Calculated properties

Task: estimate the LAK on r2SCAN geometries result for an O atom (bonded to 3 In and 1 Zn at 2.08 to 2.35 Å) in amorphous 5:1:3 indium-gallium-zinc oxide (defect-free, quenched sample 2) (remark: such values missed their lab check; a learned potential made the glass; the sign means little, as η is near 1).
Answer: ¹⁷O quadrupole coupling constant (C_Q) -2.41 MHz

Task: estimate the r2SCAN+rVV10 result for a surface Si atom (bonded to 3 Si and 3 Ti, and to O and Ru of the adsorbate; 0.3 Å below the adsorbate-free surface's top heavy atom) beside reacted RuO4 (split into O3Ru (on Si and Ti) and O (on Si and Ti)) on clean C54-TiSi2(001) (coverage 0.64 per nm²) (remark: the thin slab distorts; the surface is metastable, as it has a lower form; other products may be lower).
Answer: shortest Si–Si bond 2.35 angstrom, d_max(Si–Si) 2.51 angstrom, length of the shortest silicon–titanium bond 2.53 angstrom, largest bond length d(Si–Ti) 3.06 angstrom, interatomic distance of the Si-O bond (substrate to adsorbate) 1.73 angstrom and interatomic distance of the Si-Ru bond (substrate to adsorbate) 2.36 angstrom

Q: What does PBEsol (partly with r2SCAN force constants) + T-matrix and Boltzmann transport give for a barium substitutional on silicon in zincblende silicon carbide (charge +2, 4 unpaired electrons, no free-carrier scattering, 1e20 defects/cm³) (remark: the same calculation in r2SCAN missed its lab check on dopants that give free carriers; leaves out scattering by the defect's spin or reorientation)?
A: The average defect scattering rate of 2 THz phonons from mass contrast alone is 1.6 ns⁻¹, the average defect scattering rate of 3 THz phonons from mass contrast alone is 16 ns⁻¹, the average defect scattering rate of 4 THz phonons from mass contrast alone is 170 ns⁻¹, the average defect scattering rate of 6 THz phonons from mass contrast alone is 180 ns⁻¹, the average defect scattering rate of 8 THz phonons from mass contrast alone is 71 ns⁻¹ and the average defect scattering rate of 12 THz phonons from mass contrast alone is 65 ns⁻¹.

Task: estimate the rev-vdW-DF2 on r2SCAN+rVV10 geometries result for Re on free-standing 1L h-BN with a single-ring hexavacancy (remark: the same calculation in r2SCAN+rVV10 missed its lab check; a second code binds it more weakly).
Answer: Eb at the lowest-energy site, relative to the free atom (positive = bound) 6.35 eV

Task: estimate the ωB97M-V/SMD//B3LYP-D4 with 12 explicit outer waters result for a molecule of C4H7NO4 in an aqueous environment (singlet, protonated at amine N and carboxyl O; ligand, in any protonation state: iminodiacetate).
Answer: average total charge on the outer waters (IAO analysis) -0.05 e

Q: What does r²SCAN give for an O atom (neighbours Ga at 1.83 Å (which has 4 O), Zn at 2.04 Å (4 O), Zn at 2.11 Å (4 O), In at 2.33 Å (6 O); 2.58 Å from the defect) at interstitial H (charge 0; as H on metal; nearest metals Zn at 1.7 Å, Zn at 2.7 Å, Zn at 2.8 Å, Ga at 2.9 Å and Zn at 3.0 Å) in amorphous InGaZnO4 (remark: a learned potential made the glass; this form is never the stable one in HSE06)?
A: The ¹⁷O isotropic hyperfine coupling constant is -23.8 MHz, the smallest-magnitude ¹⁷O A-tensor principal component is -12.5 MHz, the intermediate-magnitude ¹⁷O A-tensor principal component is -12.7 MHz and the ¹⁷O hyperfine principal value (largest in magnitude) is -46.1 MHz.

Q: What does optB88-vdW//rev-vdW-DF2 give for the reaction Mo((CH3)3CN)2(N(CH3)2)(NH)* → Mo((CH3)3CN)2(NH)* + N(CH3)2* on Mo/N-terminated β-Mo2N(001) (remark: the same calculation in rev-vdW-DF2 missed its lab check; the program warned about an electronic state)?
A: The forward barrier Ea,fwd, referenced to the adsorbed reactant is 0.86 eV.

Task: estimate the LDA on r2SCAN+rVV10 geometries result for an unsupported 4-cation-layer slab model of the rutile (P42/mnm) TiO2 (110) surface (2×1 cell, with 1 H2O taken up on each face per 38 Å² cell) (remark: the same calculation in r2SCAN+rVV10 missed its lab check).
Answer: surface energy (mean of both faces, relative to the crystal and free H2O at 0 K) 0.27 J m-2 and adsorption energy per H2O relative to the bare film (negative if favorable) -1.195 eV

Q: What does r2SCAN on HSE06 geometries give for C on O's site next to interstitial H in monoclinic ZrO2 [P21/c] (charge 0, spin 1/2, on the O site with 3 Zr at a mean 2.09 Å, about C1 symmetry, nucleus: O with 3 Zr at 2.06 to 2.16 Å, 2.9 Å from the atom with the most spin) (remark: this charge is never the stable one; in a test radical the isotropic part was over 25% off the all-electron value)?
A: The a_iso(¹⁷O) is -11.6 MHz and the anisotropic ¹⁷O hyperfine coupling constant b (A∥ = a + 2b) is -4.88 MHz.

Task: estimate the r2SCAN with HSE06 band edges result for a tungsten substitutional on indium in wurtzite indium nitride [P6_3mc] (with the pure elements as reservoirs) (remark: an unsure finite-size correction; not checked against measurements).
Answer: formation energy ΔEf with the Fermi level at the center of the bandgap -3.58 eV and thermodynamically stable charge state at EF = E_VBM + Eg/2 3 e

Task: estimate the RPBE//rev-vdW-DF2 result for the SiF2* → SiF* + F* step on the Si-terminated IrSi(011) slab (axes b < a < c) (remark: not checked against measurements).
Answer: energy of reaction with all species adsorbed separately -0.02 eV

Q: What does r²SCAN give for an O atom (bonded to 2 In and 2 Zn; 3.20 Å from the defect) at an O vacancy holding one H (charge +1; as H on metal; the missing O was bonded to 2 In and 2 Zn; nearest metals Zn at 2.0 Å, In at 2.2 Å, In at 2.2 Å, Zn at 2.5 Å and Zn at 3.5 Å) in amorphous 2:1:1 indium-gallium-zinc oxide (remark: not checked against measurements; a learned potential made the glass; without the cell's charged background, about 0.2 eV higher per unit of positive charge; with the core hole its sign may differ)?
A: The O 1s XPS binding energy shift (initial-state approximation) referenced to the mean of all O sites in the defect-free film is 0.07 eV and the initial-state contribution to the O 1s binding energy shift, referenced to the same atom with no defect present is 0.18 eV.